Calculated properties

the Au-In compound Au3In4 (space group Cmmm) was studied in TPSS, where its density of states within about 0.2 eV of the Fermi energy equals 0.363 states/eV per atom.

Within TM, rutile NbO2 (space group P42/mnm) (on the lattice of MoO2) is found to have a density of states within about 0.2 eV of the Fermi energy of 0.825 states/eV per atom.

C2 Ge2 Nb3 Sn1 (space group Pmm2) was studied in SOGGA, where its density of states within about 0.2 eV of the Fermi energy equals 0.609 states/eV per atom.

Within r²SCAN+rVV10+SOC, Tl2CdSnTe3Se (space group Cm) is found to have a density of states within about 0.2 eV of the Fermi energy of 0.372 states/eV per atom.

the Ni-In compound Ni2In3 (space group P-3m1) (uniaxial strain ε = +0.8% along [11-20]) was studied in LDA (VWN), where its density of states within about 0.2 eV of the Fermi energy equals 0.341 states/eV per atom.

V-phase Sc2AlSi2 was studied in r²SCAN+rVV10 (remark: doubtful), where its density of states within about 0.2 eV of the Fermi energy equals 0.298 states/eV per atom.

Within WC+SOC, the Mg-Ti-Cu-Ga compound MgTiCu2Ga2 (space group P-3m1) (lattice parameters set to MgScCu2Ga2 values) is found to have a density of states within about 0.2 eV of the Fermi energy of 0.351 states/eV per atom.

cobalt magnesium antimonide (CoMgSb) (space group F-43m) was studied in PBEsol+SOC, where its density of states within about 0.2 eV of the Fermi energy equals 0.914 states/eV per atom.

the Ta-W compound Ta5W (space group P-3m1) (external pressure of 8 GPa) was studied in rSCAN, where its density of states within about 0.2 eV of the Fermi energy equals 1.060 states/eV per atom.

the Ca-Pt-Al compound CaPtAl (space group P4/nmm) was studied in OFR2, where its density of states within about 0.2 eV of the Fermi energy equals 0.511 states/eV per atom.

Within PBEsol, the Mo-Ir-Pt compound MoIrPt (space group I4mm) is found to have a density of states within about 0.2 eV of the Fermi energy of 0.741 states/eV per atom, a mean magnitude of the group velocity on the Fermi surface of 5.075 10⁵ m/s, a VRH shear modulus G of 153.2 GPa, a Young's modulus (Voigt–Reuss–Hill average) of 394.1 GPa, a second-order elastic constant C11 of 567.1 GPa and a second-order elastic constant C12 of 108.3 GPa.

Within PBEsol, RhTaO4 (space group Cmmm) is found to have a density of states within about 0.2 eV of the Fermi energy of 0.214 states/eV per atom and a direction-averaged ρλ of 36.70 10⁻¹⁶ Ω m².